Crystal  Symmetry  Method  Theoretical E_g [eV]
rubidium scandium plutonium oxide Rb2ScPuO6  #225  HSE06 hybrid DFT  2.80
barium tantalum arsenide Ba2TaAs3  #64  HSE06 hybrid DFT  0.57